amorphous In-Ga-O with In:Ga = 1:5, Ga atom (bonded to 4 O; 3.58 Å from the defect) at an O vacancy holding two H (charge 0; as two H on metals; the missing O was bonded to 1 In and 2 Ga; nearest metals Ga at 1.6 Å, Ga at 2.1 Å, In at 2.4 Å, Ga at 3.2 Å and Ga at 3.6 Å) / HSE06 on r2SCAN geometries (remark: such values missed their lab check; a learned potential made the glass) / quadrupole coupling C_Q of ⁷¹Ga 22.4 MHz
amorphous Ga-Zn-O with Ga:Zn = 1:5, Zn atom (with a share of the trapped electrons; neighbours O at 1.96 and 1.98 Å; nearest metal Zn at 2.35 Å; 3.87 Å from the defect) at interstitial H (charge -1; as a hydroxyl; nearest metals Zn at 2.4 Å, Zn at 2.5 Å, Zn at 2.6 Å, Zn at 2.6 Å and Zn at 2.8 Å) / r2SCAN ΔSCF (remark: not checked against measurements; a learned potential made the glass; it may ionize in a larger cell; metals trap two of the electrons, and in HSE06 such forms are almost never as stable as charge +1; includes a lasting rearrangement of the glass; without the cell's charged background, about 0.2 eV higher per unit of positive charge) / core-level Zn 2p binding-energy shift (relative to its element's mean in the defect-free film) 0.11 eV
orthorhombic (Pca2_1) Hf0.5Zr0.5O2(001) ferroelectric capacitor with Ta-terminated TaN(111) electrodes at zero bias, 8 cation planes thick, ordered alloy, rock-salt TaN strained to fit the film, abrupt single-domain model, polarization counted from cubic fluorite, with 1/2 O removed for each outermost cation at its top interface, polarized away from the top interface / LDA on r2SCAN+rVV10 geometries (remark: not checked against measurements; an electrode reconstructed; an electrode reconstructed in the reference capacitor; includes any change in the interface's reconstruction) / energy change from the stoichiometric interface (relative to O2 at 0 K, uncorrected) 5.38 eV per O removed
rutile TiO2, Tc-on-Ti substitution, charge -2, spin 3/2, about Cs symmetry, nucleus: Ti with 6 O at 2.00 to 2.03 Å, 3.58 Å from the atom with the most spin / HSE06 (remark: not checked against measurements; this charge is never the stable one) / quadrupole coupling eQVzz/h of ⁴⁷Ti 35.5 MHz / field-gradient asymmetry η 0.11
cubic AuAl2 (Fm-3m), In diffusion via vacancies, on Al's site, paired with a vacancy of Al, rich limits set by the pure elements or spontaneous vacancies, ignoring other compounds / PBEsol on r2SCAN geometries (remark: the same calculation in r2SCAN missed its lab check; diffusion in real samples may be far faster) / activation energy of diffusion with equilibrium vacancies (Au-rich) 2.02 eV / activation energy of diffusion with equilibrium vacancies (Al-rich) 2.70 eV
amorphous In-Ga-O with In:Ga = 1:1, Ga atom (bonded to 4 O; 3.66 Å from the defect) at an O vacancy with one H 2.1 Å away (charge -1; as H on metal; the missing O was bonded to 2 In and 1 Ga; the metals nearest to the vacant site are Ga at 1.6 Å, In at 2.0 Å, In at 2.2 Å, In at 3.7 Å and Ga at 3.7 Å) / LAK on r2SCAN geometries (remark: such values missed their lab check; a learned potential made the glass; it may ionize in a larger cell; metals trap two of the electrons, and in HSE06 such forms are almost never as stable as charge +1; the sign means little, as η is near 1) / quadrupole coupling C_Q of ⁷¹Ga 21.2 MHz
bond-switch-generated a-SiO2 of normal density, reaction Si-O + HCl → Si-Cl + H-O of one molecule with one Si-O bond, at one 1.61 Å bond picked as typical, with the attacked Si bonded to 4 O, and the leaving O to 2 Si at an angle of 146° to the bond / PBE0-D3(BJ) on r2SCAN+rVV10 geometries (remark: not checked against measurements; the glass is a bond-switching model) / energy of the molecule beside the bond before it reacts (relative to the free gas and the empty glass) 0.73 eV
amorphous Ga-Zn oxide (Ga:Zn = 2:1), H atom (neighbours Zn at 1.71 Å (which has 3 O), Ga at 1.84 Å (3 O); nearest O at 2.47 and 2.51 Å) at an O vacancy with one H 3.0 Å away (charge 0; as H on metal; the missing O was bonded to 2 Ga and 2 Zn; the metals nearest to the vacant site are Ga at 1.9 Å, Zn at 2.1 Å, Ga at 2.1 Å, Zn at 3.2 Å and Ga at 3.2 Å) / LAK on r2SCAN geometries (remark: a learned potential made the glass; this form is never the stable one in HSE06) / net s spin on the atom (in its PAW sphere) 0.021 electrons
initial complex of CoCl2 with SiH2I2 on the gas-phase ligand-exchange pathway to CoClI + SiH2ClI, quartet / ωB97X-D3(BJ) / entropy at 298 K and 1 bar relative to the separated reactants -147.5 J/(mol K) / Co-I distance (additional bond between the two reactants) 2.79 Å / Co-I Mayer bond order (additional bond between the two reactants) 0.37 / total Hirshfeld charge on the first reactant's atoms -0.42 e / net spin population on the first reactant's atoms 2.87
SiHMe3 adsorbed on bare monoclinic HfO2(001), coverage 0.95 per nm², intact / r2SCAN+rVV10 (remark: not checked against measurements; the surface is metastable, as it has a lower form; at best metastable, as a reacted form is lower in r2SCAN+rVV10) / adsorption energy (negative if bound) -1.03 eV
rupture of the boron–oxygen bond of B(OH)2–OSi(OH)3, a molecular model of borosilicate glass, through H3O⁺-mediated acid hydrolysis in water, 6 further explicit waters, etchant at 1 mol/L, associative path / ωB97M-V/SMD//B3LYP-D4 (remark: this method missed its lab check; probably too high, as the hydronium must stay beside the bond) / Gibbs energy of the reactant complex relative to the separated reactants (25 °C) 12.0 kJ/mol / Gibbs energy of the first transition state relative to the separated reactants (B-O forms, 25 °C) 48.1 kJ/mol / Gibbs energy of the first intermediate relative to the separated reactants (adduct, 25 °C) 38.7 kJ/mol / Gibbs energy of the second intermediate relative to the separated reactants (adduct, 25 °C) 53.0 kJ/mol / Gibbs energy of the product complex relative to the separated reactants (25 °C) 24.1 kJ/mol
TiN(111), with a full layer of NH in the places of the next N, surface Ti atom (bonded to 3 N, and to O and C of the adsorbate; 0.8 Å above the adsorbate-free surface's top heavy atom) beside intact adsorbed hexafluoroacetylacetone (enol), coverage 1.08 per nm² / r2SCAN+rVV10 (remark: an idealized termination; a bond of the surface opens) / shortest bond length Ti-N 1.94 Å / longest bond length Ti-N 2.01 Å / bond length Ti-O (to the adsorbate) 1.91 Å / bond length Ti-C (to the adsorbate) 2.10 Å